Simulation summary

Within r²SCAN+rVV10, the reaction Si4H10(g) → Si2H5* + Si2H5* (dissociative adsorption) at the two atoms of one dimer (bare Si and bare Si) on H/Si(001)-(2×1), H-covered everywhere but the reaction site (2.36 nm² simulation cell) is found to have a zero-point correction to the activation barrier (from the adsorbed state) of -0.05 eV, a zero-point correction to the transition-state energy (relative to the separated reactants) of -0.02 eV, a zero-point correction to the adsorption energy before reaction of 0.03 eV and a zero-point correction to the reaction energy (from the separated reactants to the product) of 0.06 eV.